Simulation summary

amorphous SiO2 with 4.1 F per nm², etch step (*O)3SiF + CF2(g) → (*O)2SiF-CF2-*O (CF2 inserting into the Si-O back bond), at a site with one Si that starts bonded to F at 1.56, O at 1.61, O at 1.62 and O at 1.64 Å, whose 1.62 Å bond breaks, 1.45 nm² cell by r²SCAN+rVV10 (remark: this method missed its lab check on barriers; one patch of a glass that a learned potential made; one site of one small amorphous model; the surface is metastable, as it has a lower form) => activation barrier (from the adsorbed state) 0.61 eV, transition-state energy (relative to the separated reactants) 0.26 eV, reverse barrier 1.65 eV, overall barrier (largest rise from any state to a later one) 0.61 eV
C1 Mo2 (Pbcn), beryllium substitutional on carbon by PBEsol on r²SCAN geometries (remark: not checked against measurements) => solution energy (against bulk Be and diamond) 2.11 eV
reaction Ni(iPr-dad)2* → Ni(iPr-dad)* + iPr-dad* on Ni/Si-terminated NiSi(010) (axes b < a < c), iPr-dad: 1,4-diisopropyl-1,4-diazabutadiene by optB88-vdW//rev-vdW-DF2 (remark: the same calculation in rev-vdW-DF2 missed its lab check; the surface itself rearranges; the barrier may be far too high, as the path may not begin at the reactant's lowest pose; the saddle is mainly another motion than the bond's breaking) => activation barrier from the adsorbed reactant 0.75 eV, energy of the transition state relative to the gas-phase reactant -2.65 eV
an O vacancy holding one H in amorphous In-Nb oxide (In:Nb = 5:1) by HSE06 (relaxed in HSE06) (remark: a learned potential made the glass; not checked against measurements; the RPA puts such levels lower in energy; single trapped electrons weren't searched, and may be lower in hybrids; some of its traps are shallow in r2SCAN, and may ionise in a larger cell) => standard deviation over sites of the transition level (+1/-1) 0.26 eV, standard deviation over sites of the transition level (+1/-1, after any downhill hop at each charge) 0.25 eV
the gas-phase protolysis WH2Cp2 + (CH3)2NNH2 → WH(CH3N(CH3)NH)Cp2 + H2 by transition-state theory with Eckart tunneling on PW6B95-D3(BJ)//ωB97X-D3(BJ) (remark: the same calculation in ωB97M-V missed its lab check on rates) => log10 of the rate constant in cm³ molecule⁻¹ s⁻¹ (100 °C, high-pressure limit) -51.6, log10 of the rate constant in cm³ molecule⁻¹ s⁻¹ (200 °C, high-pressure limit) -43.9, log10 of the rate constant in cm³ molecule⁻¹ s⁻¹ (300 °C, high-pressure limit) -38.8, log10 of the rate constant in cm³ molecule⁻¹ s⁻¹ (400 °C, high-pressure limit) -35.3
amorphous ternary oxide containing indium and zinc in a mole ratio of 1 to 3, O atom (bonded to 4 Zn; 2.81 Å from the defect) at an O vacancy holding two H (charge +2; as one H on metal and a hydroxyl; the missing O was bonded to 4 Zn; nearest metals Zn at 1.9 Å, Zn at 1.9 Å, Zn at 2.1 Å, Zn at 3.2 Å and Zn at 3.4 Å) by r2SCAN (remark: such values missed their lab check; a learned potential made the glass) => quadrupole coupling C_Q of ¹⁷O -2.67 MHz, field-gradient asymmetry η 0.49
TiN (Fm-3m), A step (close-packed, with a square microfacet) on the Ti-ended (111) surface, unreconstructed, one layer high, from the vicinal (223) surface with terraces 12.0 Å wide, second lowest-energy edge termination in PBEsol at midway chemical potentials, whose least coordinated atom is Ti with 3 neighbours, with 0.33 more N atoms per period than the crystal and its terraces would have, for the N atom with 5 neighbours within 2.53 Å by PBEsol => outward displacement from the bulk site (normal to the vicinal surface) 0.07 Å, mean change in its bond lengths from the bulk -1.5 %
aqueous conversion of [Fe(C6H6O7)(H2O)3] (octahedral, quintet, ligand bound by 1 alcohol OH and 2 carboxyl O, protonated at carboxyl O and coordinated alcohol O) to [Fe(C6H6O7)(H2O)4] (octahedral, quintet, ligand bound by 1 alcohol OH and 1 carboxyl O, protonated at carboxyl O and coordinated alcohol O), balanced by liquid water; ligand, in any protonation state: citrate by ωB97M-V/SMD//B3LYP-D4 with 12 explicit outer waters and a learned potential's vibrations (remark: not checked against measurements; unsure by about 10 kJ/mol) => standard Gibbs energy change at 25 °C 2.0 kJ/mol
bare ruthenium (0001) substrate, band of the rock of CH3 bonded to N (mixed with the antisymmetric N-C stretch of CH3 bonded to N; the 3rd highest in wavenumber of 3 such; 2 modes per cell) at the reacting site before the step NMe2* → NMe* + CH3* (earlier: NMe2 is adsorbed alone), cell area 1.0 nm² by PBEsol (remark: such values missed their lab check in r2SCAN+rVV10) => harmonic wavenumber (intensity-weighted mean) 1013 cm-1
Hf1 O4 Zr1 (Pc), silicon substitutional on hafnium next to an oxygen vacancy defect, O position, neighbour shell 2 Hf + 1 Zr averaging 2.11 Å, spin moment 1 μB at q = +1, 0 μB at q = 0, metastable at q = +1 by HSE06 (remark: it has rearranged away from the named sites; one charge is never the lowest (negative U)) => mass-weighted displacement ΔQ between the charge states (+1/0) 3.35 amu^½ Å, largest displacement of an atom between the charge states (+1/0) 0.31 Å
SiH$_3$(NiPr$_2$) on fluorinated cubic bixbyite In$_2$O$_3$(111) with F_br at 3.4 nm⁻², molecular adsorption, coverage 0.56 nm⁻² by HSE06-D3//r²SCAN+rVV10 (remark: not checked against measurements; at best metastable, as a reacted form is lower in r2SCAN+rVV10; a bond of the surface opens) => adsorption energy (negative if bound) -1.22 eV
host oxygen atom close to the amorphous SiO$_2$/β-Ga$_2$O$_3$($\bar{2}$01) interface, 1.4 Å into the amorphous SiO2 from interface 1, total charge +1, reaction: among the atoms of O-H, a step that breaks Ga-O and O-H and forms O-H by HSE06 (remark: one path at one site in one model; a more direct path may be much lower; not checked against measurements) => forward barrier 0.65 eV
gaseous PEt, name: ethylphosphorus by binary-encounter-Bethe (BEB) theory on G0W0 levels//ωB97X-D3(BJ) (remark: not checked against measurements) => electron energy at the peak of the ionization cross section 64 eV
Al4 As1 Sb3 (P$\bar{4}$3m), ruthenium substitutional on aluminum, atomically ordered alloy by r²SCAN+rVV10 with HSE06 band edges => highest stable charge 1 e, lowest stable charge -1 e
one NO molecule on suspended graphene with a pore of one removed hexagon (six atoms), split apart and chemisorbed by HSE06-D3(BJ) on r²SCAN+rVV10 geometries (remark: one such state, which may not be the lowest; the spin state depends on the k-mesh) => size of the largest atomic moment that opposes the main one (in its PAW sphere) 0.56 μB, size of the largest atomic moment (in its PAW sphere) 0.57 μB
N substituting for O at the (100) twin boundary in monoclinic HfO2, charge -1, one solute atom per 1.10 nm² by PBEsol (remark: not checked against measurements; no finite-size charge correction) => segregation energy from a substitutional site in bulk HfO2 (negative if bound) (most stable site) -0.05 eV
amorphous In-Ga oxide (In:Ga = 1:1), O atom (bonded to 1 In and 2 Ga; 2.94 Å from the defect) at an O vacancy holding one H (charge +1; as H on metal; the missing O was bonded to 1 In and 2 Ga; nearest metals Ga at 1.9 Å, In at 2.3 Å, Ga at 2.8 Å, In at 3.5 Å and In at 3.6 Å) by r2SCAN (remark: not checked against measurements; a learned potential made the glass; without the cell's charged background, about 0.2 eV higher per unit of positive charge; with the core hole its sign may differ) => initial-state O 1s binding-energy shift (relative to its element's mean in the defect-free film) 0.09 eV, initial-state O 1s binding-energy shift (relative to the same atom without the defect) -0.21 eV
bare monoclinic ZrO2(-111), ordered monolayer of the sulfonic acid C10H5F17O3S (R-SO3H → RSO3* + H*, R = 1H,1H,2H,2H-perfluorodecyl, H* on a surface anion), 2.25 molecules per nm², 1 per cell by BEEF-vdW on rev-vdW-DF2 geometries (remark: this kind of calculation missed its lab check; such changes were mostly too negative) => change in work function on coating (the step in the vacuum level, with no band bending) 0.01 eV
4H-SiC (P6$_3$mc), phosphorus substitutional on silicon next to a silicon vacancy defect, hexagonal and quasi-cubic Si sites, net spin 3 μB at charge 0 and 2 μB at charge -1, metastable configuration at charge -1 by r2SCAN (remark: the spin is unsure; such values missed their lab check) => emission width at 0 K (electron capture at charge 0) 0.34 eV, emission width at 0 K (hole capture at charge -1) 0.34 eV
alpha-Al$_2$O$_3$, tantalum interstitial, charge +1, spin 1, about S6 symmetry, nucleus: Al with 6 O at 1.83 to 1.98 Å, 3.69 Å from the atom with the most spin, mean of 6 alike by PBEsol on HSE06 geometries (remark: the isotropic part lacks core polarization) => isotropic ²⁷Al hyperfine coupling a 8.71 MHz, axial ²⁷Al hyperfine coupling b (A∥ = a + 2b) 0.63 MHz
I* on Si-terminated TaSi$_2$(10$\bar{1}$2) pre-covered with 15.7 Si nm⁻², surface cell area 1.53 nm² by rev-vdW-DF2 (remark: the surface itself rearranges; the layer rearranges into a lower form than its reference; the layer is metastable) => net Bader charge on the adsorbate -0.45 e, work function change on adsorption -0.01 eV, highest harmonic wavenumber of the adsorbate 133 cm-1
reaction NiCp(NO)* → Ni(cyclo[CCHCHCHCH])(NO)* + H* on Si-terminated NiSi2(111) precovered with 7.8 Cl per nm², surface cell area 1.15 nm² by r²SCAN+rVV10//rev-vdW-DF2 (remark: the same calculation in rev-vdW-DF2 missed its lab check on clean surfaces' barriers; the surface itself rearranges; the layer rearranges into a higher form than its reference, and a lower one may exist; it binds differently on the clean surface) => energy of the transition state less that on the clean surface, both relative to the gas 2.42 eV
the gas-phase ligand exchange PtF6 + BCl3 → PtClF5 + BCl2F by ωB97M-V//ωB97X-D3(BJ) (remark: not checked against measurements; strong spin-orbit coupling is left out) => transition-state enthalpy at 298 K (relative to the separated reactants, triplet path, step 1 of 2) -103.1 kJ/mol
short-circuited metal-insulator-metal stack (metal: Pt(111), insulator: wurtzite Al$_{0.67}$Sc$_{0.33}$N(0001)), 8 cation planes thick, ordered alloy with zigzag chains of the rarer cation, fcc Pt strained to fit the film, abrupt single-domain model, with Hf in place of all the outermost cations at its top interface, polarized away from the top interface, at the interface that the polarization points away from by r²SCAN+rVV10 (remark: not checked against measurements; the film reconstructed here) => distance from the film's outermost cations to the electrode's first plane 3.26 Å, buckling of the electrode's first plane 0.03 Å, Bader charge of the nearer half of the electrode -2.81 e/nm², mean Bader charge of the film's outermost N -1.65 e, greatest height of the film's N beyond its outermost cations 0.17 Å